Calculations on the (010) surface of WTiO4 (P21212) (9.9 Å film) with HSEsol yield an E_vac − E_VBM of 5.7 eV.
Calculations on a (1 1 0) slab of strontium lanthanum selenide SrLa4Se5 (I4/mmm) (12.1 Å film) with PBEsol yield a surface energy per unit area of 0.6 J/m².
With LDA, we obtain for a (1 1 0) slab of V4CrMn intermetallic (P4/mmm) (4.1 Å film) a work function φ of 4.4 eV.
Calculations on neutral V_{Mg} (14-fold site) in magnesium palladium antimonide Mg3Pd4Sb (R-3m) (32-atom cell) with r²SCAN+D3(BJ)-ATM yield an electronic density of states near the Fermi level (within about 0.4 eV) of 0.327 states/eV per atom.